Computed values

formula	symmetry	system	functional	remark	result
Mn₂La₂CGe₂	C2/m, #12	-	DFT-PBEsol	-	lowest optical phonon frequency at Γ (imaginary shown as negative) 94.47 cm⁻¹
ZnPtSc	P6̄2m, #189	-	DFT-PBEsol	-	ΔE_f -0.90 eV atom⁻¹
Bi₃AgO₄Br₂(110) slab	Amm2, #38	3.9 Å film	DFT-HSE06	-	electron affinity 3.51 eV
ZnCuLa₄	P4/mmm, #123	neutral antisite copper on the zinc sublattice (Cu_{Zn}), 24-atom cell, from the pure elements	MACE-MPA-0 (machine-learned potential)	-	ΔE_f 0.37 eV
In₃Au₄Sb	Pmm2, #25	-	DFT-HSE06	doubtful: it relaxed to a cell whose proportions differ from the given one's by over 8%	N(E) within ~0.4 eV of E_F 0.310 states/eV per atom
HfCoF₆	Fm3̄m, #225	iron substituting for cobalt (Fe_{Co}), 1 in 4	DFT-r2SCAN	doubtful: the run may have ended in a false, metastable or unconverged electronic or spin state	substitutional energy -1.02 eV
6R-TaS₂	-	nitrogen substituting for sulfur (N_{S}) (site 1 of 4), 1 in 16	rVV10	doubtful: the cells may differ in a second way, such as a distortion that only some of them made, so their differences needn't come from the stated change	substitutional energy 0.49 eV
SrFrF₃	Pm3̄m, #221	neutral vacant francium site (Va_{Fr}), 35-atom cell	TASK	-	cell spin magnetic moment 0.999 μB; maximum atom-resolved spin moment 0.048 μB